Task: estimate the HSE06 result for an Al5Co4Rh(101) slab in P4/mmm (film 11.2 angstroms in thickness) (remark: doubtful: it includes the strain energy of another functional's geometry).
Answer: specific surface energy 1.78 J/m^2

Q: What does mBEEF give for Ba2Mg3O6Sr in C2?
A: The E_form is -2.88 eV per atom.

Task: estimate the PBEsol result for CoCu3Ru3 in Imm2.
Answer: theoretical bandgap 0.00 eV

Task: estimate the r2SCAN result for a neutral As monovacancy (V_As) (site 2 of 2) in AsNbPTa in Pc (32-atom simulation cell, with respect to the elemental phases).
Answer: defect formation enthalpy ΔHf 3.97 eV

Q: What does r2SCAN give for F2HTl in C2/m (remark: doubtful)?
A: The directionally averaged hole effective mass (harmonic mean) is 3.173 m_0.

Task: estimate the HISS result for a SbTeTi(100) slab in Immm (film 11.1 angstroms in thickness).
Answer: near-Fermi-level density of states (DOS, window half-width ≈ 0.2 eV) 0.337 states/eV per atom

Task: estimate the PBEsol result for an AgZn4(101) slab in I4/mmm (film 8.2 angstroms in thickness).
Answer: specific surface energy 0.92 J/m^2

Q: What does PBEsol give for a Ni substitutional on Cu (Ni_Cu) (site 1 of 3) in AlCu4Ga3Sc2 in P-4m2 (1/16 substitution)?
A: The near-Fermi-level density of states (DOS, window half-width ≈ 0.4 eV) is 0.535 states/eV per atom.

Task: estimate the BEEF-vdW result for CS3Sc4 in I4/mmm.
Answer: E_form -1.62 eV per atom

Q: What does PET-MAD-S 1.6 (machine-learned potential) give for Nb6Ti2Zr in C2/m?
A: The lowest ω_opt(Γ) (< 0 if imaginary) is 76.11 1/cm.

Task: estimate the PET-MAD-S 1.6 (machine-learned potential) result for a neutral N monovacancy (V_N) in hafnium nitride in P6_3/mmc (36-atom supercell, N-rich conditions).
Answer: defect formation enthalpy ΔHf 3.69 eV

Task: estimate the r2SCAN result for a CsI3V(10-10) slab in P6_3/mmc (film 6.9 angstroms in thickness) (remark: not the ground state).
Answer: magnetic moment per atom 0.60 Bohr magnetons per atom